zinc-blende ZnSe, Au dopant on a Zn site (Au_Zn), ground-state configuration in each charge state | HSE06 hybrid DFT (remark: a charge isn't stable at this strain; not checked against measurements) | transition level above the valence band top at +2% biaxial strain in the (001) plane in the most favourable orientation (+1/0): -0.011 eV